{"compound": "In5Ga3P4As4", "space_group": "Cm", "system": "V_Ga^0 defect (site 3 of 3), 32-atom cell", "method": "HSE06", "remark": "doubtful: a hybrid seldom loses a moment, so this one has probably kept a false state from its start", "computed largest spacing between adjacent energy levels near the Fermi level [eV]": 0.655, "computed energy gap between occupied and unoccupied states [eV]": 0.000, "total spin magnetic moment of the cell [μ_B]": 0.000, "maximum local spin moment [μ_B]": 0.000}
{"compound": "Sr3Bi2S4Te2", "space_group": "R-3m", "method": "r2SCAN+D3(BJ)", "a-axis length [Å]": 4.258, "c-axis length [Å]": 61.82}
{"compound": "CsAlSe2", "space_group": "Ama2", "method": "HSE06", "computed direct gap E_g,dir [eV]": 3.675}
{"compound": "TaRu3", "system": "(0001) film, about 9 Å thick, with Co for the outermost Ru", "method": "v2-sregTM", "remark": "doubtful", "workfunction [eV]": 4.63}
{"compound": "Li4Nb4S7O", "space_group": "Cm", "method": "r2SCAN", "mean nearest-neighbour (NN) distance of oxygen for a coordination number of 6 [Å]": 2.320, "mean nearest-neighbour (NN) distance of sulfur for a coordination number of 6 [Å]": 2.521}
{"compound": "KVSe2", "space_group": "P63/mmc", "system": "(11-20) surface, 3.5 Å film", "method": "HSE12", "magnetic moment per atom [μB/atom]": 0.50}
{"compound": "SrCa3Zr4O12", "space_group": "Pm", "method": "r2SCAN", "effective mass of electrons [mₑ]": 0.82}
{"compound": "Cd2Zn3S5", "space_group": "Cm", "system": "neutral S vacancy (site 2 of 5), 30-atom cell", "method": "r2SCAN", "average outward relaxation of the first-neighbor shell around the defect [Å]": -0.181, "displacement d_max of the most displaced host atom [Å]": 0.903}
{"compound": "InAlGa2P3As", "space_group": "Pm", "method": "PBEsol+D3(BJ)", "effective mass of electrons [mₑ]": 0.10}
{"compound": "Ti6VSb2", "space_group": "P-62m", "system": "Pb_Sb defect, 1 in 6", "method": "r2SCAN", "D(E) averaged from about 0.4 eV below to about 0.4 eV above E_F [states/eV per atom]": 0.965}
{"compound": "PuNTe", "space_group": "P4/nmm", "method": "r2SCAN+D3(BJ)", "D(E) averaged from about 0.4 eV below to about 0.4 eV above E_F [states/eV per atom]": 0.738, "spin polarisation of the electronic states near the Fermi level [%]": 46.95, "maximum local spin moment [μ_B]": 3.542}
{"compound": "stannite-type Cu2CdSnTe4", "system": "P_Cd defect, 1 in 4", "method": "r2SCAN", "substitution energy E_sub [eV]": 2.83}
{"compound": "MoPt2SiGe2", "space_group": "Pmc21", "system": "V_Ge^0 defect (next to 2 Ge, 1 Mo and 5 Pt), 24-atom cell", "method": "r2SCAN", "D(E) averaged from about 0.4 eV below to about 0.4 eV above E_F [states/eV per atom]": 0.304}
{"compound": "InGa3TeSe3", "space_group": "P1", "system": "Al_Ga defect (next to 1 Ga, 2 Se and 1 Te), 1 in 12", "method": "HSE06+D3(BJ)", "computed largest spacing between adjacent energy levels near the Fermi level [eV]": 1.267, "computed energy gap between occupied and unoccupied states [eV]": 1.267}
{"compound": "copper aluminate spinel", "system": "Nb_Al defect, 1 in 8", "method": "AM05", "D(E) averaged from about 0.4 eV below to about 0.4 eV above E_F [states/eV per atom]": 0.497, "spin polarisation of the electronic states near the Fermi level [%]": -48.99, "total spin magnetic moment of the cell [μ_B]": 1.968, "maximum local spin moment [μ_B]": 0.406}
{"compound": "La2ScPt3Si4", "space_group": "P-4m2", "system": "Pt_Si^0 defect (site 2 of 3), 30-atom cell", "method": "PBEsol", "D(E) averaged from about 0.4 eV below to about 0.4 eV above E_F [states/eV per atom]": 0.509}
{"compound": "YFe2GeP", "space_group": "I4mm", "system": "(100) surface, 5.8 Å film", "method": "HSE06", "D(E) averaged from about 0.2 eV below to about 0.2 eV above E_F [states/eV per atom]": 0.324, "spin polarisation of the electronic states near the Fermi level [%]": 27.15, "maximum local spin moment [μ_B]": 2.811}
{"compound": "Co3Al2Si", "space_group": "P4/mmm", "system": "(110) surface, 5.9 Å film", "method": "HISS", "D(E) averaged from about 0.2 eV below to about 0.2 eV above E_F [states/eV per atom]": 0.204, "spin polarisation of the electronic states near the Fermi level [%]": 22.63, "maximum local spin moment [μ_B]": 1.807}
{"compound": "Nb5Ni4P4", "space_group": "P-1", "method": "r2SCAN-L", "D(E) averaged from about 0.4 eV below to about 0.4 eV above E_F [states/eV per atom]": 0.491}
{"compound": "Sn3WSe8", "space_group": "P-3m1", "method": "r2SCAN+rVV10", "heat of formation [eV/atom]": -0.37}
{"compound": "CaGa4O7", "space_group": "C2/c", "method": "HSE06", "computed largest spacing between adjacent energy levels near the Fermi level [eV]": 4.505, "computed energy gap between occupied and unoccupied states [eV]": 4.505}
{"compound": "sodium tetrachlorogallate (NaGaCl4)", "space_group": "P212121", "system": "K_Na defect, 1 in 4", "method": "HSE06", "computed largest spacing between adjacent energy levels near the Fermi level [eV]": 5.954, "computed energy gap between occupied and unoccupied states [eV]": 5.954}
{"compound": "TaCu2Al", "space_group": "P4mm", "method": "SevenNet-l3i5 (machine-learned potential)", "VRH shear modulus G [GPa]": 36.82, "VRH-averaged elastic modulus E [GPa]": 102.0, "single-crystal elastic constant C11 [GPa]": 174.4, "single-crystal elastic constant C12 [GPa]": 140.9, "single-crystal elastic constant C13 [GPa]": 137.8, "single-crystal elastic constant C33 [GPa]": 154.9}
{"compound": "LiY", "space_group": "Cmmm", "method": "r2SCAN-L", "D(E) averaged from about 0.4 eV below to about 0.4 eV above E_F [states/eV per atom]": 1.197}
{"compound": "TiGeTe4", "system": "neutral Te-on-Ti antisite in a sheet, 36-atom cell", "method": "HSEsol+SOC", "remark": "doubtful", "EA [eV]": 3.94}
{"compound": "CdI2-type vanadium(II) bromide", "system": "atomically thin sheet, 4 layers", "method": "LAK", "remark": "not the ground state", "maximum local spin moment [μ_B]": 2.691}
{"compound": "Hf3Rh2In3", "space_group": "P-62m", "method": "r2SCAN+rVV10", "D(E) averaged from about 0.4 eV below to about 0.4 eV above E_F [states/eV per atom]": 0.415}
{"compound": "PdNi2Au3Sn6", "space_group": "P-3m1", "system": "(10-10) surface, 10.7 Å film", "method": "HSE06", "workfunction [eV]": 4.41}
{"compound": "Cr2MnZnF8", "space_group": "C2/m", "system": "(100) surface, 3.4 Å film", "method": "r2SCAN", "remark": "not the ground state", "mean NN distance [Å]": 2.018, "geometric slab thickness excluding atomic radii [Å]": 2.367, "minimum atomic pair distance r_min [Å]": 1.956}
{"compound": "U2Co2Sn", "space_group": "P4/mbm", "system": "(100) surface, 3.6 Å film", "method": "r2SCAN", "remark": "doubtful", "workfunction [eV]": 2.87}
{"compound": "cubic perovskite rubidium calcium hydride", "system": "Y_Ca defect, 1 in 8", "method": "LAK", "remark": "doubtful: it includes the strain energy of another functional's geometry", "substitution energy E_sub [eV]": 0.92}
{"compound": "Fe2Ge3", "space_group": "P-4c2", "system": "neutral C interstitial, 40-atom cell", "method": "PBEsol", "total spin magnetic moment of the cell [μ_B]": 2, "maximum local spin moment [μ_B]": 0.409}